Calculated properties

reaction CH3C(CH2)C(CH2)(CH3)O* → dmbd* + O* on Ru(10-11), dmbd: 2,3-dimethylbutadiene / RPBE//rev-vdW-DF2 / forward activation barrier from the adsorbed reactant: 0.52 eV
Mo(CO)(NO)(a) → Mo(CO)(a) + NO(a) on the molybdenum (111) surface / optB88-vdW//rev-vdW-DF2 (remark: the same calculation in rev-vdW-DF2 missed its lab check; only an estimate, as no saddle converged) / forward activation barrier from the adsorbed reactant: 0.53 eV